Q: What does r2SCAN meta-GGA give for oxygen trapped by the scandium vacancy in Al₃Sc [Pm-3m] (O coordinated by 3 Al)?
A: The shortest O-Al distance is 1.79 Å, the distance of O from the nearest ideal Al site (an occupied one) is 1.74 Å and the distance of O from the nearest vacated Sc site is 1.9 Å.

Q: What does HSEsol give for a vacancy of Si in ZrSiO4 [I41/amd] (in its lowest form at each charge) (remark: a doubtful state; not checked against measurements)?
A: The relaxation volume (charge -1, Fermi level at the valence band top) is 3.7 Å³ and the relaxation volume (charge -1, Fermi level at the conduction band bottom) is -0.4 Å³.

Task: estimate the r2SCAN on r2SCAN+rVV10 geometries result for an S atom (in C2H5S; bonded to C, and to 2 Al of the surface) of reacted EtSH (split into C2H5S (on Al) and H (on N)) on bare (10-10) face of AlN (adsorption density 1.08 nm⁻²) (remark: other products may be lower).
Answer: Bader charge of S (ground state) -0.86 e, Bader charge of S (with the core hole, counting its charge) -0.50 e and adsorbate's gain of Bader electrons with the core hole (which overstates the charge transfer) 0.24

Q: What does r2SCAN+rVV10 give for a C atom (in a molecule with no bond to the surface; bonded to 2 H and 2 C; one of 2 alike) of intact adsorbed trimethyl(pyrrolidino)silane on a-SiO₂ functionalized with OH at 4.1 groups/nm² (adsorption density 0.69 nm⁻²) (remark: one small patch, and a learned potential made the glass; the surface is metastable, as it has a lower form; at best metastable, as a reacted form is lower)?
A: The bond length C-H is 1.09 Å, the shortest bond length C-C is 1.53 Å, the longest bond length C-C is 1.54 Å and the height above the adsorbate-free surface's top heavy atom is -0.7 Å.

Q: What does transition-state theory on optB88-vdW//r2SCAN+rVV10 give for the reaction [C5H7O2]* + WF6 → F* + [C5H7O2]WF5 at a full inhibitor layer of acetylacetone (enol) (bound by Hacac + NH2* → C5H7O2* + NH3; 3.4 per nm²), less one molecule per cell, on amorphous Si₃N₄ surface with 4.3 NH₂ nm⁻² and 4.3 NH nm⁻² (1.16 nm² slab cell, gas phase at 10 Pa) (remark: not checked against measurements; from a constrained structure, not a true saddle; its edge-sharing tetrahedra may be unusually reactive; one patch of a glass that a learned potential made; the slab has a lower form; with estimated vibrations)?
A: The log10 of the net rate per site in s⁻¹, ignoring competing reactions (250 °C) is -19.1, the log10 of the net rate per site in s⁻¹, ignoring competing reactions (400 °C) is -14.6 and the log10 of the net rate per site in s⁻¹, ignoring competing reactions (550 °C) is -11.8.

Task: estimate the r2SCAN+rVV10 result for one NH3 molecule in amorphous Si₂₈B₆P₄O₇₅ (BPSG, 3 B : 2 P : 14 Si) (energetically preferred site in one glass model, centered 2.18 Å from the nearest atom of the unperturbed network, closest approach N–B at 1.67 Å) (remark: not checked against measurements; the glass is a bond-switching model).
Answer: solution energy (from the free gas, negative if bound) -0.99 eV and zero-point correction to the solution energy 0.17 eV

Task: estimate the r2SCAN+rVV10 result for InMe3 adsorbed on Ru(0001), with a quarter layer of O in hcp hollows (2×2) (coverage 0.99 per nm², intact) (remark: not checked against measurements; at best metastable, as a reacted form is lower in r2SCAN+rVV10).
Answer: adsorption energy (negative if bound) -1.43 eV

Task: estimate the ωB97M-V/SMD//B3LYP-D4 result for the aqueous cleavage of the Ge-O bond of Ge(OH)3-OSiH3 (a cluster model of SiGe's oxide) by H3PO4 (3 further explicit waters, etchant at 1 mol/L, associative path) (remark: this method missed its lab check).
Answer: Gibbs energy of the reactant complex relative to the separated reactants (25 °C) 17.7 kJ/mol, Gibbs energy of the first transition state relative to the separated reactants (Ge-O forms, 25 °C) 29.4 kJ/mol, Gibbs energy of the first intermediate relative to the separated reactants (adduct, 25 °C) 17.3 kJ/mol, Gibbs energy of the second transition state relative to the separated reactants (H transfer, 25 °C) 38.9 kJ/mol, Gibbs energy of the second intermediate relative to the separated reactants (adduct, 25 °C) 36.1 kJ/mol and Gibbs energy of the product complex relative to the separated reactants (25 °C) 22.8 kJ/mol

Task: estimate the RPBE//rev-vdW-DF2 result for the loss of one H atom from adsorbed CHNH₂ to the Mo(110) surface, leaving CHNH* and H*.
Answer: activation barrier from the adsorbed reactant 0.82 eV

Q: What does r2SCAN meta-GGA give for interstitial Cu (Cuᵢ) in wurtzite BeO (remark: this charge state isn't settled; may be far off, from a poor partition)?
A: The Bader charge of the Cu atom (defect charge -3) is -2.23 e and the Bader charge of the Cu atom (defect charge -4) is -2.85 e.

Q: What does r2SCAN+rVV10 give for Pd/Ag(111) (single adatom)?
A: The distance to the nearest Ag atom (at its lowest site) is 2.62 Å, the height above the clean surface's outermost atom (at its lowest site) is 1.94 Å, the Bader charge (at its lowest site) is -0.16 e, the magnitude of its Hirshfeld spin moment (at its lowest site) is 0.00 μB and the energy in the hcp hollow less that in the fcc hollow is 0.032 eV.

Task: estimate the ωB97M-V/SMD//B3LYP-D4 with no outer waters result for the aqueous conversion of [B(C2O4)(OH)(H2O)] (tetrahedral, singlet, ligand bound by 2 carboxyl O) to [B(C2HO4)(OH)2] (trigonal planar, singlet, ligand bound by 1 carboxyl O, protonated at carboxyl O) (balanced by liquid water; ligand, in any protonation state: oxalate) (remark: not checked against measurements).
Answer: standard Gibbs energy change at 25 °C 11.2 kJ/mol

Task: estimate the RPBE result for substitutional Co on the Mo site (Co_Mo) in tetragonal MoSi₂ (remark: not checked against measurements).
Answer: relaxation volume -3.2 Å³, local moment on the solute 0.8 μB, change in the total moment from the defect 1.2 μB, slope of the formation energy with tensile biaxial strain in the (001) plane 42 meV/% and slope of the formation energy with tensile strain under uniaxial stress along [100] 16 meV/%

Q: What does r2SCAN ΔSCF give for the mean line of the regular Ti atoms inside the electrode in a stack of monoclinic HfO2(010) between TiN(001) electrodes with 7.5 more O per nm² (remark: one small model of the interface)?
A: The core-level Ti 2p3/2 binding energy (from the Fermi level, calibrated to one measured line) is 455.15 eV.

Task: estimate the PBE0-D3(BJ)//ωB97X-D3(BJ) result for the gas-phase dissociative ionization e⁻ + Al(OiPr) → Al + OiPr⁺ (rearranged) + 2 e⁻ (remark: not checked against measurements).
Answer: thermochemical threshold energy at 0 K 10.52 eV

Task: estimate the RPBE//rev-vdW-DF2 result for the reaction Ta(N(CH3)2)* → Ta(CH3NCH2)* + H* on N-terminated ε-TaN(10-11) (remark: this method puts whole depositions too far uphill).
Answer: reaction energy (each species adsorbed separately) -0.75 eV